Computed values

RPBE on r2SCAN geometries gives solute Y atoms in CHf [Fm-3m] (rich limits set by the pure elements or spontaneous vacancies, ignoring other compounds) (remark: the same calculation in r2SCAN missed its lab check; this route is in doubt) an activation energy for Hf-vacancy-mediated diffusion at equilibrium under Hf-rich conditions, referenced to the most stable site of 11.60 eV and an activation energy for Hf-vacancy-mediated diffusion at equilibrium under C-rich conditions, referenced to the most stable site of 10.48 eV.